DFT results

compound; symmetry; functional; remark; net magnetic moment [μB per atom]
monoclinic CsHfZrTi4GaSi9Te2; Pm; r2SCAN+rVV10; -; 0.00
SrCaO2; P4/mmm; r2SCAN0; -; 0.00
trigonal Bi6Te2S; P-3m1; r2SCAN+D4; -; 0.00
orthorhombic Y2AcS4; Cmcm; DFT-r2SCAN; -; 0.00
hexagonal AgAlSiO4; P63; DFT-HSE06; -; 0.00
rock-salt yttrium antimonide; Fm-3m; r2SCAN+rVV10; -; 0.00
Zr2Si3Te; Cmcm; DFT-r2SCAN; -; 0.00
cubic ScIr2Al; Fm-3m; DFT-r2SCAN; -; 0.00
tetragonal TiGe2O4; P42/mbc; DFT-r2SCAN; -; 0.00
MoZn12; Im-3; DFT-r2SCAN; -; 0.00
orthorhombic PdGeO3; Pmma; DFT-r2SCAN; -; 0.00
orthorhombic Lu2HfSnS6; Pmc21; r2SCAN+rVV10; -; 0.00
trigonal Ni2CuGaAl2; P-3m1; DFT-r2SCAN; -; 0.00
trigonal Pb3Ga4O6(AsO4)2; P321; DFT-HSE06; -; 0.00
trigonal AgAu18Al17S36; P-3m1; B3LYP; the magnetic order is undecided; 0.03
orthorhombic Cs2AuF; Pnma; r2SCAN+rVV10; -; 0.00